With r2SCAN+U, we obtain for FePO4·H2O (C2/c, #15) a bulk modulus K of 74 GPa.

With r2SCAN+U, we obtain for NiNbO4 (P2/c) a dE_g/dP of 21.1 meV/GPa, a calculated band-gap deformation potential dE_g/d ln V of -3.72 eV, a calculated direct-gap volume deformation potential a_V of -3.37 eV, a fractional change in magnetic moment per fractional change in volume of 2.29 and a hydrostatic bulk modulus of 177 GPa.

Calculations on FeCoGe4 (Cmmm, #65) with r2SCAN meta-GGA yield a shear modulus μ of 61.5 GPa, a tensile modulus of 157 GPa, a ν of 0.28, a density of 6.76 g/cc, a hydrostatic bulk modulus of 116 GPa and a universal anisotropy index A^U of 3.5.

Calculations on TiMo5 (C2/m) with r2SCAN meta-GGA yield a DOS at E_F of 0.53 per eV per atom.

With r2SCAN+rVV10, we obtain for C11H16ClN3O6S2 (P-1, #2) a V_zz at the Cl nucleus of 35.9 ×10²¹ V/m², a η_Q(Cl) of 0.13, a modulus of the chlorine nuclear quadrupole coupling e²Qq/h of 70.9 MHz and a Cl NQR frequency ν_NQR (highest line) of 35.6 MHz.

Calculations on Cr2Ti5O13 (P-1) with r2SCAN+U yield an energy above the hull (EAH) of 28 meV per atom and a density of 4.43 g/cc.

With r2SCAN meta-GGA, we obtain for NiIr2 (Cmcm, #63) an Ir–Ir nearest-neighbor distance of 2.58 Å and a shortest Ni–Ir bond length of 2.61 Å.

With r2SCAN meta-GGA, we obtain for Cr2NiIr (P4/mmm, #123) a fractional change in magnetic moment per fractional change in volume of 1.68 and a hydrostatic bulk modulus of 196 GPa.

With r2SCAN+U, we obtain for Na2NiMnO4 (P2/m, #10) a net magnetization of 0.14 T.

With r2SCAN meta-GGA, we obtain for InTaO4 (indium tantalate) (Pnc2, #30) a C44 of 74.2 GPa, a C55 of 62.4 GPa and a C66 of 98.8 GPa.

With r2SCAN meta-GGA, we obtain for K4Sc3US8 (R-3m, #166) a n(K 3p) per atom summed over filled states of 6.0, a normalized first moment of the occupied K 3p projected density of states about E_F of -15.36 eV, a n(Sc 3d) per atom summed over filled states of 1.6, a n(U 6d) per atom summed over filled states of 2.2, a n(U 5f) per atom summed over filled states of 3.1 and a normalized first moment of the occupied U 5f projected density of states about E_F of -0.84 eV.

Calculations on Pd6Au2Ga (P42/mnm) with r2SCAN meta-GGA yield a DOS at E_F of 0.42 per eV per atom.

With HSE06 hybrid DFT, we obtain for O (oxygen) (P4_2/mnm, #136) a calculated E_g (direct) of 4.50 eV.

With r2SCAN meta-GGA, we obtain for CaScAu4 (P4/mmm, #123) a modulus of the scandium nuclear quadrupole coupling e²Qq/h of 2.77 MHz and a Sc NQR frequency ν_NQR (highest line) of 0.593 MHz.

With r2SCAN+rVV10, we obtain for Pu4C2Br5 (C2/m, #12) a C–C nearest-neighbor distance of 1.42 Å, a shortest Pu–C bond length of 2.26 Å and a shortest Pu–Br bond length of 2.93 Å.

With r2SCAN meta-GGA, we obtain for Zr3TiO8 (I-42m, #121) an average electron effective mass of 3.20 m_e.